DFT results

formula & symmetry & theory & a-axis lattice thermal conductivity at 300 K (r2SCAN, phonon BTE) [W/(m K)] & lattice thermal conductivity along the b axis at 300 K (BTE, r2SCAN) [W/(m K)] & c-axis lattice thermal conductivity at 300 K from the Boltzmann transport equation with r2SCAN [W/(m K)] & phonon mean free path at 50% cumulative lattice thermal conductivity at 300 K (BTE, r2SCAN) [nm] & κ$_{L}$ (avg., isotopically pure, 300 K, r2SCAN-BTE) [W/(m K)] & relative weight of four-phonon processes in the scattering of heat-conducting phonons at 300 K (r2SCAN Boltzmann transport) [%] \\
\hline
Rb$_{2}$Mg$_{2}$Te$_{3}$ & C2/c, monoclinic & r2SCAN+rVV10 & 0.49 & 0.64 & 0.53 & 11.3 & 0.55 & 20.8 \\